1. α-Al2O3 (0001) (hydroxylated, bridging OH: 15.3 nm⁻²), C atom (in C10H14IrO4; bonded to O and 2 C; C-O 1.25 Å, C-C 1.42 to 1.52 Å; one of 2 alike) of the adsorbed product of the step O-H* + Ir(acac)3 → O-Ir(acac)2* + Hacac, coverage 0.73 per nm²: r2SCAN+rVV10 (remark: the product may have lower forms) z coordinate relative to the highest non-hydrogen atom of the slab without adsorbate 3.5 Å
2. fluorinated (-111) face of monoclinic-phase HfO2 carrying 18.3 fluorine atoms per square nanometer, Cl atom (bonded to Ta; Cl-Ta 2.26 Å; one of 2 alike) of intact adsorbed TaCl5, coverage 0.76 per nm²: r2SCAN+rVV10 (remark: the surface is metastable, as it has a lower form; partly dissociated, with a bond stretched by over 18%; a bond of the surface opens) z coordinate relative to the highest non-hydrogen atom of the slab without adsorbate 4.3 Å
3. (2×1)-reconstructed Si(100) surface with each dimer atom capped by one F, Zr atom (in C9H17N2Zr; bonded to 2 N and 5 C, and to 2 F of the surface) of reacted ZrCp(NMe2)3 (split into C9H17FN2Zr (with F from the slab, on F) and C2H6N (on Si)), coverage 0.85 per nm²: r2SCAN+rVV10 (remark: other products may be lower) z coordinate relative to the highest non-hydrogen atom of the slab without adsorbate 2.2 Å
4. bare (010)-oriented β-Ga2O3 surface, F atom (in F4Mo; bonded to Mo; F-Mo 1.82 Å) of reacted MoF6 (split into F4Mo (on Ga and O) and 2 × F (on Ga)), coverage 0.73 per nm²: r2SCAN+rVV10 (remark: the surface is metastable, as it has a lower form; other products may be lower) z coordinate relative to the highest non-hydrogen atom of the slab without adsorbate 2.0 Å